First-principles data

Compound  System  Method  Remark  Result
reduced-density amorphous InGaZnO<sub>4</sub> (ρ = 4.75 g cm⁻³)  O atom (bonded to 2 In and 1 Zn; 3.24 Å from the defect) at interstitial H (charge -1; as H on metal; nearest metals Ga at 1.6 Å, In at 2.2 Å, Zn at 3.5 Å, Zn at 3.8 Å and In at 4.0 Å)  r2SCAN  such values missed their lab check; a learned potential made the glass; usually not the lowest form at this charge  ¹⁷O NMR quadrupolar coupling parameter C_Q 4.14 MHz; quadrupolar asymmetry parameter η<sub>Q</sub> 0.51
amorphous In-Ga-Zn oxide (In:Ga:Zn = 1:2:1)  O atom (bonded to 3 Ga; 2.59 Å from the defect) at an O vacancy (charge 0; the missing O was bonded to 3 Ga; nearest metals Ga at 1.6 Å, Ga at 1.6 Å, Ga at 2.4 Å, Ga at 3.2 Å and Zn at 3.4 Å)  HSE06 on r²SCAN geometries  such values missed their lab check; a learned potential made the glass  ¹⁷O NMR quadrupolar coupling parameter C_Q 5.10 MHz